DFT results

Crystal, Space group, Theory, Lattice parameter a [Å], c [Å], measured
MoC (molybdenum monocarbide), No. 187, r2SCAN meta-GGA, 2.914, 2.819, a = 2.893 Å (simple hexagonal)